DFT results

1. C5H9NO3S (P1): PBEsol+D3(BJ) mean electron effective mass 3.05 m_e
2. Mg4 Nb2 O9 (P6_3/m): DFT-PBEsol mean electron effective mass 1.03 m_e
3. C4H10F4GeS2 (P2_1/c): DFT-PBEsol (remark: doubtful) mean electron effective mass 3.58 m_e
4. C24H28N2O4 (C2/c), at 2 GPa: r2SCAN+D3(BJ) mean electron effective mass 1.42 m_e
5. Ba1 Hf1 O6 P2 (R-3): DFT-r2SCAN mean electron effective mass 0.73 m_e
6. PbSrAsSbO6 (F-43m): HLE17 mean electron effective mass 0.27 m_e
7. 2H-GaS: HSE06+D3 mean electron effective mass 0.49 m_e
8. O2 S1 Yb2 (P-3m1), under 3 GPa: r2SCAN+rVV10 mean electron effective mass 0.64 m_e
9. C2H8CdN2O4Te2 (P2_1/c), under 8 GPa: DFT (LDA) mean electron effective mass 1.12 m_e
10. C1 Cu1 N1 (P6mm): DFT-r2SCAN mean electron effective mass 0.43 m_e
11. Xe (Im-3m), +1.2% [001]/[110] shear strain: r2SCAN+D3(BJ) mean electron effective mass 0.41 m_e
12. Hg2 Mg2 S1 Se3 (P3m1): DFT-r2SCAN mean electron effective mass 0.08 m_e
13. Cs6GaBAs4 (C2): vdW-DF-C09 mean electron effective mass 0.32 m_e
14. Ca1 H6 Ir1 Na1 (P4/nmm): DFT (LDA) mean electron effective mass 0.53 m_e
15. Ga1 O6 Sc1 Y2 (R-3): mBJ mean electron effective mass 2.39 m_e
16. Fe1 Hf2 Ni1 O6 (R3): SCAN+rVV10 (remark: doubtful) mean electron effective mass 2.27 m_e